Task: estimate the r2SCAN result for MgCdZnSe2S (P1).
Answer: conduction-band effective mass 0.17 m_e

Task: estimate the BLYP result for Cu2ZnSiS2Se2 (Fmm2).
Answer: conduction-band effective mass 0.11 m_e

Task: estimate the SOGGA result for Sr2Ca2Mg2SbAsP2 (Cm).
Answer: conduction-band effective mass 0.30 m_e

Task: estimate the rev-vdW-DF2 result for RbCdTlCl6 (P312).
Answer: conduction-band effective mass 0.78 m_e

Q: What does r2SCAN give for HfZrGe2O8 (Cm)?
A: The conduction-band effective mass is 0.63 m_e.

Task: estimate the r2SCAN+D3(BJ) result for Rb2KTcO4 (I-4).
Answer: conduction-band effective mass 1.74 m_e

Task: estimate the PBEsol result for Ba2SrZnS4 (P2/m).
Answer: conduction-band effective mass 0.22 m_e

Task: estimate the TASK result for NaBaHgAs (F-43m).
Answer: conduction-band effective mass 0.23 m_e